Task: estimate the HSE result for a missing gallium atom next to interstitial hydrogen in beta-Ga2O3 (remark: v_Ga–H_i can rearrange into a lower defect; shallow levels aren't counted).
Answer: lowest charge at which the defect is stable -2 e

Task: estimate the PBE0 result for a carbon atom occupying an oxygen lattice site next to a silicon atom occupying an indium lattice site in bixbyite In2O3 (remark: C_O–Si_In(+3) has rearranged away from the named sites).
Answer: binding energy of the complex ((C_O-Si_In)⁺³ formed from C_O⁺² + Si_In⁺¹, positive if bound) 1.29 eV

Task: estimate the r²SCAN with HSE06 band edges result for Na vacancy in Na3Cd2AsO6 (space group C2/m) (site 4g at 0 0.34 0, in the growth that favours it most) (remark: further charges may be stable).
Answer: midgap formation energy 0.86 eV

Q: What does r²SCAN give for the (110) surface of Ca3Al2P4 (space group C2/c) (ending in AlP over Ca)?
A: The surface energy is 0.92 J/m².

Q: What does r²SCAN give for a (100)-oriented surface of monoclinic Au3YSi2 (space group C2/m) (Si termination above Au)?
A: The direction-averaged surface stress (tensile positive) is -0.4 N/m.

Task: estimate the r²SCAN result for a (001)-oriented surface of tetragonal ordered TiVGe0.5Si0.5 (space group P4mm) (Ti termination above Ge and, on the other side, Ti termination above Si).
Answer: surface energy averaged over both terminations 2.20 J/m² and directionally averaged mean tensile surface stress f -2.3 N/m

Q: What does r²SCAN+rVV10 give for Cs2GeSe3 (space group C2/m)?
A: The Ge–Se nearest-neighbor distance is 2.30 Å and the Cs–Se nearest-neighbor distance is 3.51 Å.

Q: What does r²SCAN+rVV10 give for YCmCl6 (space group C2)?
A: The formation energy is -2.60 eV per atom.